First-principles data

r2SCAN shifted to the HSE06 gap gives PON (P1) a refractive index at 589 nm (at 39° from a) of 1.71, a refractive index at 589 nm (at 39° from b) of 1.74 and a refractive index at 589 nm (at 9° from c) of 1.81.

r2SCAN shifted to the HSE06 gap gives RhVO4 (I41md) a refractive index at 589 nm (across c) of 4.75 and a refractive index at 589 nm (along c) of 5.49.

r2SCAN+rVV10 shifted to the HSE06 gap predicts that Ag2 Br2 Cd1 Cl2 (Pmn2_1) has a refractive index at 589 nm (along a) of 1.95, a refractive index at 589 nm (along b) of 1.96 and a refractive index at 589 nm (along c) of 2.04.

r2SCAN+rVV10 shifted to the HSE06 gap predicts that CuSO4·5H2O (P-1) has a refractive index at 589 nm (at 19° from c) of 1.51, a refractive index at 589 nm (at 30° from a) of 1.53 and a refractive index at 589 nm (at 12° from b) of 1.53.

r2SCAN+U shifted to the HSE06 gap gives the lithium chromium titanium oxide Li3Cr3TiO8 (R-3m) a refractive index at 589 nm (across c) of 2.17 and a refractive index at 589 nm (along c) of 1.95.

r2SCAN+U+rVV10 shifted to the HSE06 gap gives TlCu2MoCl8 (P-1) a refractive index at 589 nm (at 48° from a) of 1.60, a refractive index at 589 nm (at 38° from c) of 1.85 and a refractive index at 589 nm (at 33° from b) of 2.07.

r2SCAN shifted to the HSE06 gap predicts that the lithium lead vanadium oxide LiPbVO5 (C2/c) has a refractive index at 589 nm (perpendicular to the bc plane) of 2.06, a refractive index at 589 nm (along b) of 2.12 and a refractive index at 589 nm (along c) of 2.15.

r2SCAN+rVV10 shifted to the HSE06 gap gives Ba2 Bi1 Na3 Sb2 Sr1 (Amm2) a refractive index at 589 nm (along a) of 3.56, a refractive index at 589 nm (along b) of 4.03 and a refractive index at 589 nm (along c) of 3.96.

r2SCAN shifted to the HSE06 gap with spin–orbit coupling predicts that the francium lead fluoride Fr2PbF4 (I4/mmm) has a refractive index at 589 nm (across c) of 1.72 and a refractive index at 589 nm (along c) of 1.70.

r2SCAN shifted to the HSE06 gap predicts that La2CuO4 (Cmce) has a refractive index at 589 nm (along a) of 2.34, a refractive index at 589 nm (along b) of 2.08 and a refractive index at 589 nm (along c) of 2.38.

Measurements on BaSnO3 (Pm-3m) find a refractive index of 1.94 (single crystal, at 1000 nm, melt-grown) and a refractive index of 2.07 (single crystal, at 800 nm, melt-grown, ellipsometry). r2SCAN shifted to the HSE06 gap gives barium metastannate (BaSnO3) (R-3) a refractive index at 589 nm (across c) of 1.93 and a refractive index at 589 nm (along c) of 1.91.

r2SCAN shifted to the HSE06 gap predicts that the sodium magnesium tin sulfide Na2MgSn2S6 (C2/m) has a refractive index at 589 nm (perpendicular to the ab plane) of 2.32, a refractive index at 589 nm (along b) of 2.50 and a refractive index at 589 nm (along a) of 2.51.

r2SCAN shifted to the HSE06 gap with spin–orbit coupling predicts that the Ba-Mg-Sn compound BaMgSn (Pnma) has a refractive index at 589 nm (along a) of 4.28, a refractive index at 589 nm (along b) of 3.68 and a refractive index at 589 nm (along c) of 4.05.

r2SCAN shifted to the HSE06 gap gives F1 La2 N1 Se1 (C2/m) a refractive index at 589 nm (at 15° from a) of 2.40, a refractive index at 589 nm (at 51° from c) of 2.49 and a refractive index at 589 nm (along b) of 2.53.

r2SCAN+rVV10 shifted to the HSE06 gap predicts that C3H8N2O6Zn (P2_12_12_1) has a refractive index at 589 nm (along a) of 1.53, a refractive index at 589 nm (along b) of 1.55 and a refractive index at 589 nm (along c) of 1.56.

r2SCAN shifted to the HSE06 gap gives CaBeAsH (R-3m) a refractive index at 589 nm (across c) of 2.92 and a refractive index at 589 nm (along c) of 2.80.

r2SCAN+rVV10 shifted to the HSE06 gap gives Cm2SiCl2 (P-3m1) a refractive index at 589 nm (across c) of 1.90 and a refractive index at 589 nm (along c) of 3.46.

r2SCAN+rVV10 shifted to the HSE06 gap predicts that the rubidium silver palladium chloride Rb2Ag2PdCl6 (C2/m) has a refractive index at 589 nm (at 38° from a) of 1.79, a refractive index at 589 nm (along b) of 1.99 and a refractive index at 589 nm (at 46° from c) of 2.02.

r2SCAN+rVV10 shifted to the HSE06 gap gives the cesium zinc neptunium telluride CsZnNpTe3 (Cmcm) a refractive index at 589 nm (along a) of 2.68, a refractive index at 589 nm (along b) of 2.56 and a refractive index at 589 nm (along c) of 2.92.

r2SCAN+rVV10 shifted to the HSE06 gap predicts that C14H18Br2N2O2 (P2_1/c) has a refractive index at 589 nm (nearly perpendicular to the ab plane) of 1.68, a refractive index at 589 nm (along b) of 1.84 and a refractive index at 589 nm (at 7° from a) of 1.87.

r2SCAN shifted to the HSE06 gap gives Cu6OF11 (P1) a refractive index at 589 nm (at 39° from c) of 2.15, a refractive index at 589 nm (at 51° from c) of 2.46 and a refractive index at 589 nm (at 52° from b) of 2.73.

r2SCAN+U shifted to the HSE06 gap gives As2 Fe1 Mg1 O7 (P2_1/c) a refractive index at 589 nm (at 52° from c) of 1.78, a refractive index at 589 nm (at 28° from a) of 1.82 and a refractive index at 589 nm (along b) of 1.83.

r2SCAN shifted to the HSE06 gap predicts that O8 Sr2 Te3 (C2/c) has a refractive index at 589 nm (at 44° from a) of 1.74, a refractive index at 589 nm (along b) of 1.75 and a refractive index at 589 nm (at 38° from c) of 1.85.

r2SCAN shifted to the HSE06 gap predicts that ZnTiSiO5 (Cc) has a refractive index at 589 nm (at 43° from a) of 1.92, a refractive index at 589 nm (along b) of 1.93 and a refractive index at 589 nm (at 17° from c) of 1.99.